At the LDA level, the (110) surface of Rb2TcCl2I4 (C2/m) (18.3 Å film) (remark: doubtful: it includes the strain energy of another functional's geometry) shows a γ_surf of 0.15 J m⁻².
At the GGA-PBEsol level, the (010) surface of Sc6Se2S3 (C2/m) (11.0 Å film) shows a density of states within about 0.2 eV of the Fermi energy of 0.686 states/eV per atom.
According to r²SCAN, the (001) face of Al5S8 (F-43m, No. 216) (9.8 Å film) has a γ_surf of 0.17 J m⁻².
According to GGA-PBEsol, BaPb4TeS4 (Imm2, No. 44) has an electron effective mass of 0.34 m0.